PBEsol, for the best-conducting or the mean polarisation run on SrYPd4Ga2 in P-6m2, wavelength: 800, thickness: 10 (remark: above a zero of ε1 at 7.14 eV that is too damped to count) finished: lowest plasmon energy for the most conductive or the average polarisation = 11.70 eV
PBE, for the best-conducting or the mean polarisation run on hexagonal BaSi3 in P63/mmc, wavelength: 633, thickness: 10 finished: lowest plasmon energy for the most conductive or the average polarisation = 11.71 eV
r2SCAN, for the best-conducting or the mean polarisation run on hexagonal TaInS2 in P63/mmc finished: lowest plasmon energy for the most conductive or the average polarisation = 19.86 eV
PBEsol, for the best-conducting or the mean polarisation run on cubic Ga3Ca in Pm-3m, wavelength: 633, thickness: 10 finished: lowest plasmon energy for the most conductive or the average polarisation = 13.03 eV
r2SCAN+rVV10, for the best-conducting or the mean polarisation run on tetragonal BiSrI in I4/mmm finished: lowest plasmon energy for the most conductive or the average polarisation = 2.47 eV
r2SCAN, for the best-conducting or the mean polarisation run on trigonal Al6Pd3Li in P-3m1 finished: lowest plasmon energy for the most conductive or the average polarisation = 2.55 eV
r2SCAN, for the best-conducting or the mean polarisation run on BaPd2P4 in I4/mmm finished: lowest plasmon energy for the most conductive or the average polarisation = 14.06 eV
r2SCAN, for the best-conducting or the mean polarisation run on 2H-niobium disulfide finished: lowest plasmon energy for the most conductive or the average polarisation = 8.38 eV
r2SCAN, for the best-conducting or the mean polarisation run on tetragonal Pd2NbLi3 in P4/mmm finished: lowest plasmon energy for the most conductive or the average polarisation = 9.93 eV
r2SCAN, for the best-conducting or the mean polarisation run on orthorhombic AgMg2Ca in Cmcm finished: lowest plasmon energy for the most conductive or the average polarisation = 9.10 eV
r2SCAN, for the best-conducting or the mean polarisation run on rocksalt dysprosium monosulfide finished: lowest plasmon energy for the most conductive or the average polarisation = 3.10 eV
r2SCAN, for the best-conducting or the mean polarisation run on cubic Cd2MgCa in Fm-3m finished: lowest plasmon energy for the most conductive or the average polarisation = 8.94 eV
r2SCAN, for the best-conducting or the mean polarisation run on hexagonal BeOs3Y2 in P63/mmc finished: lowest plasmon energy for the most conductive or the average polarisation = 17.22 eV
r2SCAN+rVV10, for the best-conducting or the mean polarisation run on trigonal AuKC3 in P-3m1 finished: lowest plasmon energy for the most conductive or the average polarisation = 1.68 eV
r2SCAN, for the best-conducting or the mean polarisation run on tetragonal Bi2AgLa in P4/nmm, wavelength: 633, thickness: 10 finished: lowest plasmon energy for the most conductive or the average polarisation = 12.07 eV
r2SCAN, for the best-conducting or the mean polarisation run on KNaSn4 in F-43m (remark: above a zero of ε1 at 3.70 eV that is too damped to count) finished: lowest plasmon energy for the most conductive or the average polarisation = 12.22 eV
r2SCAN, for the best-conducting or the mean polarisation run on orthorhombic Cu6KSe6 in Fmmm, wavelength: 633, thickness: 10 finished: lowest plasmon energy for the most conductive or the average polarisation = 1.92 eV
r2SCAN, for the best-conducting or the mean polarisation run on orthorhombic Al7Cu5Y in Imm2 finished: lowest plasmon energy for the most conductive or the average polarisation = 16.30 eV
PBEsol, for the best-conducting or the mean polarisation run on tetragonal In2Au2Li3Na in P-4m2, wavelength: 633, thickness: 10 finished: lowest plasmon energy for the most conductive or the average polarisation = 2.67 eV
r2SCAN, for the best-conducting or the mean polarisation run on hexagonal Sn6SrBa in P-6m2 finished: lowest plasmon energy for the most conductive or the average polarisation = 11.83 eV
r2SCAN, for the best-conducting or the mean polarisation run on tetragonal Al4AuPd in I41/amd finished: lowest plasmon energy for the most conductive or the average polarisation = 2.56 eV
r2SCAN+D4, for the best-conducting or the mean polarisation run on orthorhombic Y2GeTe7 in Cmm2 finished: lowest plasmon energy for the most conductive or the average polarisation = 16.91 eV
r2SCAN+rVV10, for the best-conducting or the mean polarisation run on tetragonal SnMg2BaGe in P4/nmm, wavelength: 633, thickness: 10 (remark: above a zero of ε1 at 1.38 eV that is too damped to count) finished: lowest plasmon energy for the most conductive or the average polarisation = 11.82 eV
r2SCAN, for the best-conducting or the mean polarisation run on cubic BeNiSi in F-43m (remark: above a zero of ε1 at 3.60 eV that is too damped to count) finished: lowest plasmon energy for the most conductive or the average polarisation = 18.64 eV